Simulation summary

Task: estimate the transition-state theory on RPBE//r²SCAN+rVV10 result for the reaction H* + H* → H2(g) (recombinative desorption) at the two atoms of one dimer (Si-H and Si-H) on otherwise clean Si(001)-2×1 under +3.0% in-plane strain (2.51 nm² slab cell) (remark: r2SCAN+rVV10 missed its lab check on barriers).
Answer: log₁₀ of the first-order rate constant for barrier crossing at 400 °C, in s⁻¹ -3.4, log₁₀ of the first-order rate constant for barrier crossing at 600 °C, in s⁻¹ 0.5, log₁₀ of the first-order rate constant for barrier crossing at 800 °C, in s⁻¹ 2.9 and log₁₀ of the first-order rate constant for barrier crossing at 1000 °C, in s⁻¹ 4.6

Q: What does HSE06 on r²SCAN geometries give for an In atom (neighbours O at 2.08, 2.13, 2.13, 2.18, 2.25 and 2.49 Å; nearest metal Zn at 3.09 Å; 5.25 Å from the defect) at an O vacancy (charge +1; the missing O was bonded to 1 In and 2 Zn; nearest metals Zn at 1.8 Å, In at 2.1 Å, Zn at 2.5 Å, In at 3.5 Å and In at 3.5 Å) in amorphous In-Zn oxide (In:Zn = 2:1) (remark: a learned potential made the glass; this form is never the stable one in HSE06)?
A: The atomic s spin population ρ_s in the PAW sphere is 0.001 electrons, the atomic p spin population (PAW sphere) is 0.001 electrons and the d-orbital spin population in the atom's PAW sphere is 0.000 electrons.

Task: estimate the r²SCAN with HSE06 band edges result for the Cr_i defect in ordered Ge0.25Si0.75 (space group #115) (chemically ordered alloy) (remark: a lower state may be missing; less sure for a partly filled d or f shell; this method missed its lab check).
Answer: ε(+1/0) − E_v 0.90 eV and E_c − ε(+1/0) 0.02 eV

Q: What does r²SCAN+rVV10 give for the reaction Ru(EtCp)2 → C14H17Ru* + H* (by C-H scission; Ru(EtCp)2 = bis(ethylcyclopentadienyl)ruthenium) at a full inhibitor layer of trichloro(propyl)silane (bound by Si(nPr)Cl3 → SiC3H7Cl* + 2 Cl*; 1.3 per nm²), less one molecule per cell, on clean (0001) facet of Ru (lateral cell area: 1.57 nm²) (remark: not checked against measurements)?
A: The saddle-point energy relative to the isolated reactants is -2.50 eV, the activation barrier relative to the adsorbed state is 0.35 eV, the transition-state destabilization by the inhibitor (positive if raised), inhibited minus uninhibited surface at their respective best sites is -0.21 eV and the ΔE_r for forming the adsorbed products from the non-interacting reactants is -3.21 eV.

Task: estimate the HSE result for Ge on Si's site next to interstitial O in α-quartz SiO2 (space group P3221) (charge +2, spin 1, about C1 symmetry) (remark: such values missed their lab check; not corrected for spin contamination).
Answer: D_SS 59784 MHz and magnitude of the zero-field splitting parameter E (spin-spin contribution only) 184 MHz

Task: estimate the PBE0-D3(BJ) result for the gas-phase reaction Sb(NHtBu)3 → Sb(NH2)(NHtBu)2 + Me2C=CH2 (remark: not checked against measurements).
Answer: enthalpy change of the reaction at 298 K 66.8 kJ/mol and reaction entropy at 298 K and 1 bar 193 J/(mol K)

Task: estimate the GGA-PBEsol result for Sn-doped polar orthorhombic ZrO2 (Pca2₁) with Sn on 25% of cation sites (fully relaxed, one Zr24Sn8O64 SQS, uniform shift-across (SA) switching path through Pbcm, O passing through the cation planes) (remark: the same calculation in r2SCAN+rVV10 missed its lab check; real films switch at far lower fields).
Answer: intrinsic switching field from the maximum slope of the energy path, forward 13.6 MV/cm and backward-switching intrinsic E_c, from the steepest gradient of the energy–polarization path 13.6 MV/cm

Q: What does B2GP-PLYP-D3(BJ)//ωB97X-D3(BJ) give for the gas-phase dissociation SiCl2(SH) → SiCl(SH) + Cl (remark: not checked against measurements)?
A: The bond dissociation energy D_0 is 2.81 eV.

Task: estimate the r²SCAN+rVV10 on rev-vdW-DF2 geometries result for an ordered monolayer of the phosphonic acid C11H25O3P (R-PO(OH)2 → RPO3H* + H*, R = undecyl, H* on a surface anion) on bare (101) surface of anatase TiO2 (remark: this kind of calculation missed its lab check; at one density or more, protons moved, so the layer isn't quite the equation's product).
Answer: SAM packing density with the lowest energy per adsorbate (2.58 vs 3.45 vs 5.17) 2.58 molecules/nm²

Q: What does r²SCAN give for three-coordinated Ge defect (2 × Ge, 1 × O neighbors) near the interface of Ge(001) with Al2O3 (bottom interface Ge(001)/Al2O3, no. 2, 0.2 Å on the Ge side) (remark: one site in one model; the same calculation in HSE06 failed its lab check on Si and SiC)?
A: The effective electron correlation energy, U_eff, of the defect in charge state 0 is -0.12 eV.

Task: estimate the r²SCAN+rVV10 result for a surface Mo atom (bonded to 10 Mo, and to O of the adsorbate; level with the adsorbate-free surface's top heavy atom; one of 2 alike) beside reacted MeOH (split into CH3O (on Mo) and H (on Mo)) on uncovered (110) face of molybdenum (coverage 0.89 × 10¹⁴ cm⁻²) (remark: other products may be lower).
Answer: Mo-Mo bond length (min) 2.63 Å, longest Mo-Mo bond distance 3.15 Å and substrate–adsorbate bond distance d(Mo–O) 2.11 Å

Task: estimate the optB88-vdW//rev-vdW-DF2 result for the reaction CH2CHCHO* → CH2CHCO* + H* on Rh(111) (remark: the same calculation in rev-vdW-DF2 missed its lab check).
Answer: energy barrier for the surface reaction from the adsorbed initial state 0.38 eV and apparent activation energy relative to the gas-phase reactant -1.67 eV

Task: estimate the LC-ωPBE-D3(BJ)/SMD//B3LYP-D4 result for Ge–Si oxidation by HO2⁻(aq) in SiGe modeled as the GeH(SiH3)F-SiH3 cluster (1 M etchant, +3 explicit H2O, multi-step oxidation) (remark: this method missed its lab check; the change with temperature is unreliable; ωB97M-V's barriers for Ge and SiGe are far above those from measured etch rates).
Answer: log₁₀(k_TST/s⁻¹) per bond (80 °C, [etchant] = 1 M) 2.3

Q: What does HSE06 on r²SCAN geometries give for an O atom (bonded to 3 In and 1 Ga at 1.97 to 2.34 Å) in low-density a-InGaZnO4 model with ρ = 5.53 g·cm⁻³ (melt-quench model no. 5, without defects) (remark: such values missed their lab check; a learned potential made the glass)?
A: The electric quadrupole coupling constant C_Q of the O-17 nucleus is 2.28 MHz.

Task: estimate the LAK on r²SCAN geometries result for an O atom (bonded to 1 In and 3 Zn; 2.87 Å from the defect) at an O vacancy (charge +2; the missing O was bonded to 4 In; nearest metals In at 2.2 Å, In at 2.5 Å, In at 2.6 Å, In at 2.6 Å and Zn at 2.9 Å) in amorphous In-Zn oxide (In:Zn = 1:3) (remark: such values missed their lab check; a learned potential made the glass).
Answer: electric quadrupole coupling constant C_Q of the O-17 nucleus -1.97 MHz

Task: estimate the r²SCAN result for the Ta-substituted (112)[1-10] STGB (Mo site) of C11b MoSi2 (solute coverage 1.22 atoms/nm²).
Answer: minimum Ta–Si separation 2.60 Å, Bader-analysis charge state of the tantalum solute (negative = electrons gained) 1.02 e and solute-induced expansion normal to the boundary (relative to the clean boundary) 0.02 Å

Task: estimate the r²SCAN + dilute-defect thermodynamics result for Si vacancy in NiSi (space group Pnma) (remark: this method missed its lab check on diffusion in compounds).
Answer: effective defect formation energy E_f,eff from the local Arrhenius slope of concentration at 300 °C, stoichiometric compound 1.39 eV, apparent defect formation energy at 300 °C, 0.2 at.% excess Ni 0.51 eV and apparent defect formation energy at 300 °C, 0.2 at.% excess Si 2.63 eV

Q: What does transition-state theory with Eckart tunneling on ωB97M-V//ωB97X-D3(BJ) give for the ligand redistribution GeCl4(g) + Al(CH3)3(g) → GeCl3CH3(g) + Al(CH3)2Cl(g) (remark: not checked against measurements)?
A: The common logarithm of the high-pressure limiting rate coefficient in cm³ molecule⁻¹ s⁻¹ at 100 °C is -22.2, the common logarithm of the high-pressure limiting rate coefficient in cm³ molecule⁻¹ s⁻¹ at 200 °C is -20.7, the common logarithm of the high-pressure limiting rate coefficient in cm³ molecule⁻¹ s⁻¹ at 300 °C is -19.6 and the common logarithm of the high-pressure limiting rate coefficient in cm³ molecule⁻¹ s⁻¹ at 400 °C is -18.8.

Q: What does ωB97M-V/SMD//B3LYP-D4 give for Si-H scission by HF2⁻ (aq., Si(GeH3)2(SiH3)-H cluster for SiGe) (associative attack at 1 molar etchant, with 3 more water molecules included explicitly) (remark: this method missed its lab check)?
A: The gas-phase electronic contribution to the activation free energy at 25 °C is -27.2 kJ/mol, the implicit solvation contribution to the free energy barrier at 25 °C is 59.8 kJ/mol, the zero-point component ΔE_ZPE of the Gibbs activation energy at 25 °C is -0.3 kJ/mol, the thermal enthalpy correction to ΔG‡ (excluding ZPE) at 25 °C is 2.3 kJ/mol and the entropy term (-TΔS) of the free energy barrier at 25 °C is 52.0 kJ/mol.

Q: What does r²SCAN give for brittle cleavage parallel to the (0001) crystallographic plane of TaN (space group #187) (in the WC structure) (remark: this method missed its lab check; r2SCAN probably overstates the clean faces' magnetism; leaves out plastic flow and lattice trapping)?
A: The mode I Griffith fracture toughness is 2.27 MPa m^0.5.

Q: What does r²SCAN-D4//ωB97X-D3(BJ) give for the gas-phase dissociative electron attachment e⁻ + Rh(acac)2 → Rh(acac) + acac⁻ (acac: acetylacetonato) (remark: not checked against measurements; a ground state's spin is unsure)?
A: The reaction threshold energy from thermochemistry at 0 K is 1.53 eV.

Q: What does r²SCAN give for an In atom (bonded to 5 O; 3.86 Å from the defect) at an O vacancy (charge 0; the missing O was bonded to 1 In and 2 Ga; nearest metals Ga at 1.6 Å, Ga at 1.8 Å, In at 2.2 Å, Ga at 3.2 Å and Ga at 3.5 Å) in amorphous In-Ga-O with In:Ga = 1:2 (remark: such values missed their lab check, which had only other elements; a learned potential made the glass)?
A: The quadrupole coupling constant C_Q of ¹¹⁵In is -250 MHz and the electric field gradient asymmetry parameter is 0.64.

Task: estimate the r²SCAN + T-matrix and Boltzmann transport result for Ru on Si's site in zinc-blende GeSi (space group F-43m) (ordered model, neutral, 1e20 defects/cm³) (remark: this method missed its lab check; the real, disordered material conducts heat much less well).
Answer: average phonon-defect scattering rate at 0.5 THz 0.014 ns⁻¹, average phonon-defect scattering rate at 1 THz 0.26 ns⁻¹, average phonon-defect scattering rate at 1.5 THz 2.1 ns⁻¹, average phonon-defect scattering rate at 2 THz 25 ns⁻¹, average phonon-defect scattering rate at 3 THz 70 ns⁻¹ and average phonon-defect scattering rate at 4 THz 54 ns⁻¹

Q: What does HSE give for interstitial O in amorphous In-Ga-Zn oxide (In:Ga:Zn = 1:1:4) (mean over sites) (remark: a learned potential made the glass; not checked against measurements, and a related check on crystals missed)?
A: The ε(0/-2) − E_v is 1.34 eV.